Calculated properties

[HSE06] ordered Sn0.5Si0.5O2 (space group F-43m, No. 216): calculated band gap = 5.00 eV
[r²SCAN] Al1 V3 (space group P4/mmm, No. 123): elastic Debye temperature = 526.0 K
[r²SCAN] Ca2 Pb2 Sb2 Se1 (space group I4/mmm, No. 139): volume = 34.1 Å³ per atom
[r²SCAN] Ti12HfIn3 (space group Imm2): volume = 18.2 Å³ per atom
[HSE06] AgCuCdSiTe4 (space group I-4), +0.8% biaxial strain in the (001) plane: lattice constant a = 6.309 Å, lattice constant c = 12.10 Å, density = 5.669 g/cm³, mean distance to the nearest neighbour = 2.621 Å, shortest distance from Ag to its first shell of neighbours = 2.782 Å, longest distance from Ag to its first shell of neighbours = 2.782 Å
[HSE06] Co1 Ga2 Mg1 Rh4 (space group P4/mmm, No. 123): density of states within about 0.2 eV of the Fermi level = 0.291 states/eV per atom, spin polarisation near the Fermi level = -12.13 %, largest spin moment on one atom = 2.471 μB
[PBEsol] NbVRu4Zn2 (space group P4/mmm), +1% uniaxial strain along [110], other dimensions held: calculated band gap = 0.00 eV
[evGW0@r2SCAN] Hf1 S1 Se5 Sn2 (space group P3m1, No. 156): calculated band gap = 1.42 eV
[HSE06+D3(BJ)] C2H6Br5SeTa (space group Cmc21), -0.8% biaxial strain in the (100) plane (remark: doubtful): electron effective mass = 3.23 electron masses
[r²SCAN] C3 N2 Nb1 Zr4 (space group R-3m, No. 166): formation energy = -1.42 eV per atom
[r²SCAN] GeSi3C3Sn (space group P3m1), -3% uniaxial strain along [0001], other dimensions held: calculated band gap = 0.00 eV
[MACE-MPA-0 (machine-learned potential)] ordered Sn0.75Si0.75Ge0.5C (space group Cm, No. 8) (remark: without LO-TO splitting): highest zone-center phonon = 692 cm⁻¹
[mBJ] CO2-III (space group Cmce), at 4 GPa: electron effective mass = 1.54 electron masses
[PET-OMat-S (machine-learned potential)] B2 MgY (space group Pm-3m) (remark: without LO-TO splitting): highest zone-center phonon = 220 cm⁻¹
[SCAN] Hf1 O10 V2 W1 (space group P4, No. 75), at 10 GPa: onset of strong absorption (10 per μm) = 3.356 eV, reflectance at 589 nm = 22.10 %, refractive index at 589 nm = 2.772, extinction coefficient at 589 nm = 0.076, refractive index at 193 nm = 2.000, extinction coefficient at 193 nm = 1.127
[r²SCAN] As1 B2 Ga2 N3 (space group Imm2, No. 44), on the lattice of Al2B2N3As: calculated band gap = 1.94 eV
[r²SCAN] CdAlGaS2Te2 (space group C2): volume = 27.7 Å³ per atom
[PET-OMat-S (machine-learned potential)] C1 Cr5 Ge3 (space group P6_3/mcm, No. 193), -2.4% uniaxial strain along [0001]: energy relative to the unstrained cell = 5.481 meV/atom, uniaxial stress, positive in tension = -6.196 GPa
[r²SCAN] Re1 S1 Te1 (space group F-43m, No. 216), +1% biaxial strain in the (111) plane: energy relative to the unstrained cell = 2.227 meV/atom, mean in-plane stress, positive in tension = 1.621 GPa
[PBEsol] Bi1 F6 V1 (space group R-3, No. 148): magnetic moment = 0.25 μB per atom
[r²SCAN] Bi2 Ge2 Te5, free-standing 2D crystal: ionization energy = 5.20 eV
[HSE12s] Ge1 Mn2 Rh3 (space group P6_3/mmc, No. 194) (remark: not the ground state): density of states within about 0.4 eV of the Fermi level = 0.462 states/eV per atom, spin polarisation near the Fermi level = 0.07 %, largest spin moment on one atom = 4.579 μB
[PBEsol] Al1 As1 S2 (space group P2/c, No. 13), at 6 GPa: density of states within about 0.2 eV of the Fermi level = 0.148 states/eV per atom
[r²SCAN] ordered Ca3Sn0.5Si0.5O (space group P4/mmm, No. 123), -2.4% biaxial strain in the (110) plane: lattice constant a = 6.703 Å, lattice constant c = 4.648 Å, density = 3.335 g/cm³, mean distance to the nearest neighbour = 2.536 Å, shortest distance from Si to its first shell of neighbours = 3.240 Å, longest distance from Si to its first shell of neighbours = 3.352 Å